r2SCAN run on a-Al0.46Hf0.35Si0.19O1.77 (remark: a learned potential made the glass) finished: static k value = 10.390
r2SCAN run on amorphous Sb30As22Se31Te17 (remark: a learned potential made the glass) finished: static k value = 25.154
r2SCAN run on a-As0.33Sb0.26Se0.41 (remark: a learned potential made the glass) finished: static k value = 22.399
r2SCAN run on a-Ge0.24Se0.65S0.11 (remark: a learned potential made the glass) finished: static k value = 7.596